Simulation summary

optB88-vdW//r2SCAN+rVV10 run on bare Ru(0001), tris(acetylacetonato)rhodium adsorbed on a full inhibitor layer of (dimethylamino)trimethylsilane (bound by SiMe3(NMe2) → SiC5H14N* + ½ H2; 1.9 per nm²), 1.57 nm² cell (remark: not checked against measurements) finished: molecular adsorption energy (negative if bound) = -1.12 eV
rev-vdW-DF2//r2SCAN+rVV10 run on OH-terminated amorphous SiO2 (4.1 OH nm⁻²), tricarbonyl(trimethylenemethane)ruthenium adsorbed on a full inhibitor layer of octylphosphonic acid (bound by OctPO3H2 + OH* → PC8H18O3* + H2O; 4.1 per nm²), supercell area of 1.45 nm² (remark: not checked against measurements; one patch of a glass that a learned potential made; the slab has a lower form) finished: molecular adsorption energy (negative if bound) = -0.50 eV
rev-vdW-DF2//r2SCAN+rVV10 run on OH-terminated amorphous HfO2 (6.7 OH nm⁻²), tricarbonyl(trimethylenemethane)ruthenium adsorbed on a full inhibitor layer of ethanol (bound by EtOH + OH* → C2H5O* + H2O; 5.9 per nm²), supercell area of 1.19 nm² (remark: not checked against measurements; one patch of a glass that a learned potential made) finished: molecular adsorption energy (negative if bound) = -0.51 eV
rev-vdW-DF2//r2SCAN+rVV10 run on bare TiN(100), RuO4 adsorbed on a full inhibitor layer of octylphosphonic acid (bound by OctPO3H2 → PC8H18O3* + ½ H2; 5.0 per nm²), less one molecule per cell,, 1.78 nm² cell (remark: not checked against measurements; its electronic state is in doubt) finished: molecular adsorption energy (negative if bound) = -4.02 eV